Cs2O(0001) (R-3m) contacted by La2BiO2(101) (I4/mmm) | r2SCAN+rVV10 with HSE06 band edges (remark: this method failed a lab check: a barrier's change between two metals on one substrate) | electron barrier: 0.615 eV | hole barrier: 1.65 eV